Compound  Space group  System  Method  Remark  Mean outward NN displacement Δr around the defect [Å]  Maximum host-atom displacement Δr_max [Å]
CrScS₃  R3̄  point defect V_{Sc}⁰, simulation box of 30 atoms  HSE06  -  0.093  0.150
FeCa₂SbO₆  P2₁/c  point defect Sb_{Fe}⁰, simulation box of 40 atoms  r²SCAN  not the ground state  -0.046  0.139
RhAgCaH₆  F4̄3m  point defect V_{Ag}⁰, simulation box of 72 atoms  r²SCAN  -  0.006  0.068
Cd₂MgTe₃  P3m1  point defect V_{Mg}⁰ (site 1 of 2), simulation box of 36 atoms  r²SCAN  -  -0.173  0.251
FeCaO₂Cl  C2/m  point defect V_{Fe}⁰, simulation box of 30 atoms  r²SCAN  not the ground state  0.189  0.305
RhIr₂Cr  I4/mmm  point defect Rh_{Cr}⁰, simulation box of 32 atoms  r²SCAN  -  0.017  0.018
Mo₁₀Si₅P  C2  point defect V_{Si}⁰ (next to 8 Mo and 2 P), simulation box of 32 atoms  r²SCAN  -  -0.046  0.189
Na2TiGeO5  P4/nmm  neutral Ti-on-Ge antisite, 36-atom cell  HSE06  -  0.052  0.052
Al₄MgCa  F4̄3m  point defect V_{Al}⁰, simulation box of 48 atoms  r²SCAN  -  0.016  0.088
Cu₆AgPt  P4/mmm  point defect V_{Ag}⁰, simulation box of 32 atoms  r²SCAN  -  -0.073  0.108
Pt₃S₂Se₂Te₂  Cm  point defect V_{Te}⁰ (site 2 of 2), simulation box of 36 atoms  r²SCAN+D3(BJ)  -  -0.016  0.138
RuPtNiAl3  P4mm  neutral Ni vacancy, 24-atom cell  r²SCAN  -  -0.018  0.064